Hf_Zn in indium gallium zinc oxide (ZnInGaO₄) (space group R3m, no. 160) (ordered structure, +2 charge state) was studied in HSE06 hybrid DFT (remark: its small supercell probably lowers the symmetry), where its Hf self-force constant along the softest principal axis equals 29.7 eV/Å², its intermediate principal value of the onsite force-constant tensor Φii of the hafnium atom equals 33.9 eV/Å² and its on-site IFC of Hf (stiffest axis) equals 33.9 eV/Å².